DFT results

| compound | space group | theory | computed E_gap [eV] |
|---|---|---|---|
| BaPuTi2O6 | #47 | HSE | 0.00 |
| Th2PtP2 | P63/mmc | r²SCAN | 0.00 |
| Rb2KVH6 | #225 | HSE | 3.16 |
| AlVF5 | Immm | HSE | 4.38 |
| ZrPd2Si2 | #139 | HSE | 0.00 |
| Ba2YGeSe5 | #36 | HSE | 0.00 |
| MgRh2In2 | #127 | r²SCAN | 0.00 |
| Cs2TlCd2Br7 | #139 | HSE | 2.71 |
| Tl2Fe2Cl7 | #8 | r2SCAN+U+rVV10 | 1.79 |
| Ga4BiAs3 | #38 | HSE | 0.00 |
| Na3Sc3USe8 | R-3m | HSE | 2.12 |
| Ti4VS8 | #12 | HSE | 0.00 |
| C14H14CdCl2N2O4 | #2 | HSE | 3.87 |
| Mo2Rh3Pt3 | #187 | r²SCAN | 0.00 |
| ScMg2Zr2 | #139 | r²SCAN | 0.00 |
| ordered Cs2Te0.5S0.5 | #123 | HSE | 2.67 |
| Cs2BiPuO6 | #225 | HSE | 2.31 |
| Fr5AuPoO2 | #123 | HSE | 1.64 |
| NiPdNbTe3 | P21/m | HSE | 0.00 |
| Cs2TlSbF6 | #146 | HSE | 4.89 |
| Y8BTe3Se3 | R-3m | r2SCAN+rVV10 | 0.00 |
| CmF3 | #194 | HSE | 7.31 |
| Rb2Ag2SiS4 | #15 | HSE | 3.53 |
| BaAl4Te7 | Pmn21 | HSE | 2.20 |
| Mg2ZnAl | #47 | r²SCAN | 0.00 |
| Y2PdAg | Fm-3m | r²SCAN | 0.00 |
| Gd3ONS2 | #12 | HSE | 3.03 |
| Sr2CoZrO6 | Fm-3m | r2SCAN+U | 1.35 |
| C14H17ClN2OS2 | #2 | HSE | 4.01 |
| IrCu2 | #12 | r²SCAN | 0.00 |
| Ba6PSe2Cl3 | #12 | HSE | 0.00 |
| AgHgSBr | #51 | HSE | 2.39 |